Calculated properties

tetragonal MnMo4V5 (P4/mmm) was studied in r²SCAN, where its V/N equals 14.2 Å³/atom.